Calculated properties

At the vdW-DF2 level, Ti3VMo4Pd4 in I4mm, tetragonal (remark: doubtful: it includes the strain energy of another functional's geometry) shows an alloy formation enthalpy from the P4/nmm parent compounds VMoPd and TiMoPd of -1.899 meV per atom.

At the vdW-DF2 level, TiV3Mo4Pd4 in I4mm, tetragonal (remark: doubtful: it includes the strain energy of another functional's geometry) shows an alloy formation enthalpy from the P4/nmm parent compounds VMoPd and TiMoPd of -5.714 meV per atom.